Calculated properties

| Crystal | Space group | Method | Result |
|---|---|---|---|
| YAgGe2S6 | C2/c | DFT (r2SCAN) | m*_DOS (electrons) 2.1 m0; Nc at 300 K 7.6e+19 per cm³; splitting between the lowest and second-lowest conduction bands 0.03 eV; effective hole mass 2.2 m0; m*_DOS,h 3.9 m0; hole effective density of states (Nv) at 300 K 1.9e+20 per cm³ |
| Ti2Rh5Ga | No. 55 | DFT (r2SCAN) | electron occupation of the 4p subshell per gallium atom 2.4; mean energy of the filled gallium 4p states measured from the Fermi level -3.54 eV |
| Ba2AgBi | No. 225 | r2SCAN+rVV10 shifted to the HSE06 gap | absorption coefficient at 589 nm from direct transitions 27 per μm; maximum theoretical PV efficiency for a 0.5-micrometer-thick absorber (direct absorption only) 3.7 % |
| Ba2Rh3PdSb4 | P-4m2 | DFT (r2SCAN) | enthalpy of formation -0.80 eV/atom |